Calculated properties

InAl2PSb2 [P3m1] was studied in r²SCAN+SOC (remark: doubtful: it includes the strain energy of another functional's geometry), where its formation energy equals -0.26 eV/atom.
Within SevenNet-0 (machine-learned potential), FeCu2Pt2Pd4 [Imm2] is found to have a formation energy of -0.08 eV/atom.
Within HSE, HfZr2Ru3Ge2Si [Amm2] is found to have a formation energy of -1.03 eV/atom.
Within SevenNet-0 (machine-learned potential), Ag2GeTe3 [Imm2] is found to have a formation energy of -0.11 eV/atom.
Within rVV10, an isolated sheet of ordered In0.5Ga0.5Se [Pmma] (1 monolayer) is found to have a formation energy of -0.43 eV/atom.
Within rev-vdW-DF2, ordered InSe0.75S0.25 [P3m1] is found to have a formation energy of -0.51 eV/atom.
MnPdPt3Zn3 [Pmmm] was studied in DFT-LDA (remark: doubtful: it includes the strain energy of another functional's geometry), where its formation energy equals -0.48 eV/atom.
Sc4CS3 [Cmmm] was studied in PET-OMAD-S (machine-learned potential), where its formation energy equals -1.76 eV/atom.
LiCaCoH6 [F-43m] was studied in HSE, where its formation energy equals -0.48 eV/atom.
An isolated sheet of MoSn4S10 [C2/m] (1 monolayer) was studied in HSE (remark: doubtful: it includes the strain energy of another functional's geometry), where its formation energy equals -0.43 eV/atom.
Within r²SCAN, Ti2Co3Ir3 [R-3m] is found to have a formation energy of -0.41 eV/atom.
MgCdS2 [Pmc21] was studied in GGA-PBEsol, where its formation energy equals -1.04 eV/atom.